First-principles data

* intermetallic TaNiCu2 (space group Pmmn, no. 59): EAM (force field) shear modulus (Hill average) 60.40 GPa, Young's modulus (Hill average) 160.5 GPa, Poisson's ratio (Hill average) 0.328, longitudinal speed of sound in a polycrystal 4.404 km/s, transverse speed of sound in a polycrystal 2.226 km/s, elastic Debye temperature 320.2 K
* IrNi3Ge2Si2 (space group Pm): PET-OMat-S (machine-learned potential) shear modulus (Hill average) 64.55 GPa, Young's modulus (Hill average) 170.4 GPa, Poisson's ratio (Hill average) 0.320, longitudinal speed of sound in a polycrystal 5.287 km/s, transverse speed of sound in a polycrystal 2.722 km/s, elastic Debye temperature 380.4 K
* In3SiSn4 (space group Cmmm, no. 65): PET-OMAD-S (machine-learned potential) (remark: doubtful) shear modulus (Hill average) 8.48 GPa, Young's modulus (Hill average) 24.06 GPa, Poisson's ratio (Hill average) 0.419, longitudinal speed of sound in a polycrystal 2.925 km/s, transverse speed of sound in a polycrystal 1.090 km/s, elastic Debye temperature 126.6 K
* AgNa2AsS4 (space group Pmn21): MACE-MPA-0 (machine-learned potential) shear modulus (Hill average) 5.90 GPa, Young's modulus (Hill average) 16.27 GPa, Poisson's ratio (Hill average) 0.378, longitudinal speed of sound in a polycrystal 3.242 km/s, transverse speed of sound in a polycrystal 1.437 km/s, elastic Debye temperature 163.1 K
* rhombohedral CoLa2MnO6: MACE-MPA-0 (machine-learned potential) shear modulus (Hill average) 45.57 GPa, Young's modulus (Hill average) 125.1 GPa, elastic constant C11 245.2 GPa, elastic constant C12 150.4 GPa, elastic constant C13 107.1 GPa, elastic constant C33 251.4 GPa
* NbO2 (niobium dioxide) (space group Pbca, no. 61): MACE-MPA-0 (machine-learned potential) (remark: doubtful: the cell is unstable against strain in DFT) shear modulus (Hill average) 57.12 GPa, Young's modulus (Hill average) 155.6 GPa, Poisson's ratio (Hill average) 0.362, longitudinal speed of sound in a polycrystal 6.567 km/s, transverse speed of sound in a polycrystal 3.057 km/s, elastic Debye temperature 456.6 K; vs experimental value: NbO2 (tetragonal, I41/a): shear modulus 97.7 GPa (298 K, Hill average from single-crystal constants, ultrasonic pulse), Poisson's ratio 0.319 (296 K, Hill average from single-crystal constants, ultrasonic pulse), longitudinal speed of sound 7.832 km/s (296 K, Hill average from single-crystal constants, ultrasonic pulse), transverse speed of sound 4.069 km/s (298 K, Hill average from single-crystal constants, ultrasonic pulse), Debye temperature 594.8 K (296 K, from elastic constants, Hill average of measured single-crystal constants)
* CsCuF6 (space group R-3): PBEsol shear modulus (Hill average) 5.04 GPa, Young's modulus (Hill average) 13.52 GPa, elastic constant C11 22.88 GPa, elastic constant C12 11.79 GPa, elastic constant C13 6.03 GPa
* titanium rhodium nickel boride (Ti2Rh4Ni2B) (space group I4/mmm, no. 139): MACE-MPA-0 (machine-learned potential) shear modulus (Hill average) 90.56 GPa, Young's modulus (Hill average) 240.1 GPa, elastic constant C11 387.4 GPa, elastic constant C12 151.9 GPa, elastic constant C13 163.8 GPa, elastic constant C33 334.4 GPa
* intermetallic Ti4PdCu (space group P4/mmm, no. 123), on the lattice of Zr4PdCu: SevenNet-l3i5 (machine-learned potential) shear modulus (Hill average) 17.54 GPa, Young's modulus (Hill average) 45.66 GPa, elastic constant C11 54.27 GPa, elastic constant C12 27.26 GPa, elastic constant C13 32.82 GPa, elastic constant C33 50.90 GPa
* Ti5W4Al (space group P4/mmm): EAM (force field) shear modulus (Hill average) 74.46 GPa, Young's modulus (Hill average) 196.1 GPa, elastic constant C11 268.2 GPa, elastic constant C12 149.6 GPa, elastic constant C13 146.0 GPa, elastic constant C33 204.4 GPa
* calcium palladium gallium germanide (Ca3PdGa3Ge2) (space group P-62m, no. 189): PET-OMAD-S (machine-learned potential) shear modulus (Hill average) 46.40 GPa, Young's modulus (Hill average) 112.6 GPa, elastic constant C11 114.2 GPa, elastic constant C12 34.51 GPa, elastic constant C13 41.82 GPa, elastic constant C33 126.2 GPa
* Fe6Al2PN (space group C2/m): PET-OMat-S (machine-learned potential) shear modulus (Hill average) 54.78 GPa, Young's modulus (Hill average) 145.8 GPa, Poisson's ratio (Hill average) 0.331, longitudinal speed of sound in a polycrystal 5.924 km/s, transverse speed of sound in a polycrystal 2.981 km/s, elastic Debye temperature 438.5 K
* intermetallic NbW5Mo2 (space group P4_2/mmc, no. 131): PET-OMat-S (machine-learned potential) shear modulus (Hill average) 118.8 GPa, Young's modulus (Hill average) 310.6 GPa, highest zone-centre vibration of the computed cell 276.2 cm⁻¹, energy relative to the I4/mmm order -1.584 meV/atom, Poisson's ratio (Hill average) 0.307, longitudinal speed of sound in a polycrystal 5.274 km/s
* FeGe2 (iron digermanide) (space group P4_2/mnm, no. 136): SevenNet-l3i5 (machine-learned potential) shear modulus (Hill average) 25.04 GPa, Young's modulus (Hill average) 67.86 GPa, energy relative to the I4/mcm structure 73.04 meV/atom, Poisson's ratio (Hill average) 0.355
* intermetallic CeIrAl4Ga2 (space group P4/mmm, no. 123): PET-OMat-S (machine-learned potential) shear modulus (Hill average) 52.72 GPa, Young's modulus (Hill average) 132.1 GPa, elastic constant C11 158.8 GPa, elastic constant C12 50.40 GPa, elastic constant C13 60.25 GPa, elastic constant C33 140.7 GPa
* Na2TeO4 (space group I4/mmm): SevenNet-0 (machine-learned potential) shear modulus (Hill average) 40.95 GPa, Young's modulus (Hill average) 105.1 GPa, elastic constant C11 203.0 GPa, elastic constant C12 19.94 GPa, elastic constant C13 41.88 GPa, elastic constant C33 123.7 GPa
* H4MnP3NS6 (space group R3): PBEsol shear modulus (Hill average) 12.48 GPa, Young's modulus (Hill average) 31.72 GPa, elastic constant C11 64.43 GPa, elastic constant C12 18.78 GPa, elastic constant C13 9.68 GPa, elastic constant C33 25.80 GPa
* PtPdNi5 (space group Imm2): EAM (force field) shear modulus (Hill average) 60.90 GPa, Young's modulus (Hill average) 164.6 GPa, Poisson's ratio (Hill average) 0.351, longitudinal speed of sound in a polycrystal 4.753 km/s, transverse speed of sound in a polycrystal 2.278 km/s, elastic Debye temperature 332.9 K
* cesium indium iodide (Cs2InI5) (space group P4/mmm, no. 123): LDA shear modulus (Hill average) 4.06 GPa, Young's modulus (Hill average) 11.06 GPa, elastic constant C11 29.08 GPa, elastic constant C12 3.20 GPa, elastic constant C13 5.00 GPa
* TiAu3 (space group Pm-3m): MACE-MPA-0 (machine-learned potential) shear modulus (Hill average) 22.15 GPa, Young's modulus (Hill average) 62.95 GPa, elastic constant C11 149.8 GPa, elastic constant C12 124.3 GPa, elastic constant C44 32.03 GPa, Poisson's ratio (Hill average) 0.421
* calcium rhodium platinum silicide (CaRhPtSi2) (space group I-4m2, no. 119): SevenNet-l3i5 (machine-learned potential) shear modulus (Hill average) 38.41 GPa, Young's modulus (Hill average) 104.2 GPa, elastic constant C11 172.8 GPa, elastic constant C12 88.32 GPa, elastic constant C13 97.68 GPa, elastic constant C33 172.7 GPa
* Zr4C2TeSe (space group P-6m2, no. 187): SevenNet-l3i5 (machine-learned potential) shear modulus (Hill average) 60.53 GPa, Young's modulus (Hill average) 160.4 GPa, elastic constant C11 226.7 GPa, elastic constant C12 100.1 GPa, elastic constant C13 123.3 GPa, elastic constant C33 233.4 GPa
* intermetallic Be4FePb (space group F-43m, no. 216): PET-OMat-S (machine-learned potential) shear modulus (Hill average) 67.91 GPa, Young's modulus (Hill average) 174.6 GPa, elastic constant C11 251.2 GPa, elastic constant C12 78.31 GPa, elastic constant C44 57.73 GPa, Poisson's ratio (Hill average) 0.286
* W2CoNiAl4 (space group P4/mmm): MACE-MPA-0 (machine-learned potential) shear modulus (Hill average) 65.76 GPa, Young's modulus (Hill average) 177.1 GPa, elastic constant C11 275.5 GPa, elastic constant C12 184.1 GPa, elastic constant C13 164.3 GPa, elastic constant C33 200.4 GPa
* ScSb3Se4Te2 (space group Cm, no. 8): PET-OMat-S+D3(BJ) (machine-learned potential) shear modulus (Hill average) 18.57 GPa, Young's modulus (Hill average) 47.39 GPa, Poisson's ratio (Hill average) 0.276
* intermetallic AlMo (space group C2/m, no. 12): PET-OMAD-S (machine-learned potential) shear modulus (Hill average) 61.34 GPa, Young's modulus (Hill average) 164.4 GPa, Poisson's ratio (Hill average) 0.340, longitudinal speed of sound in a polycrystal 6.093 km/s, transverse speed of sound in a polycrystal 3.002 km/s, elastic Debye temperature 406.9 K
* intermetallic Mo2Co5Ni (space group Amm2, no. 38): SevenNet-l3i5 (machine-learned potential) shear modulus (Hill average) 69.05 GPa, Young's modulus (Hill average) 189.3 GPa, Poisson's ratio (Hill average) 0.371, longitudinal speed of sound in a polycrystal 5.881 km/s, transverse speed of sound in a polycrystal 2.662 km/s, elastic Debye temperature 394.6 K
* Hg6S2Se3Te (space group Pm, no. 6): PET-MAD-S 1.6 (machine-learned potential) shear modulus (Hill average) 12.52 GPa, Young's modulus (Hill average) 34.50 GPa, Poisson's ratio (Hill average) 0.378, longitudinal speed of sound in a polycrystal 2.879 km/s, transverse speed of sound in a polycrystal 1.277 km/s, elastic Debye temperature 139.0 K
* Si24H56BiI9N4 (space group P-1): PBEsol shear modulus (Hill average) 1.62 GPa, Young's modulus (Hill average) 4.06 GPa, Poisson's ratio (Hill average) 0.250, longitudinal speed of sound in a polycrystal 1.555 km/s, transverse speed of sound in a polycrystal 0.898 km/s
* In3Ga2P2Sb3 (space group R3m, no. 160): PET-OMat-S (machine-learned potential) shear modulus (Hill average) 22.56 GPa, Young's modulus (Hill average) 57.78 GPa, elastic constant C11 72.89 GPa, elastic constant C12 28.65 GPa, elastic constant C13 25.35 GPa, elastic constant C33 91.82 GPa
* intermetallic Ti3WRu3Co (space group P4mm, no. 99): MACE-MPA-0 (machine-learned potential) shear modulus (Hill average) 81.38 GPa, Young's modulus (Hill average) 219.1 GPa, elastic constant C11 354.5 GPa, elastic constant C12 147.1 GPa, elastic constant C13 203.8 GPa, elastic constant C33 318.5 GPa
* MgCu2SiSe4 (space group I-42m, no. 121): PET-OMAD-S (machine-learned potential) shear modulus (Hill average) 22.35 GPa, Young's modulus (Hill average) 60.17 GPa, elastic constant C11 86.20 GPa, elastic constant C12 57.32 GPa, elastic constant C13 55.88 GPa, elastic constant C33 76.70 GPa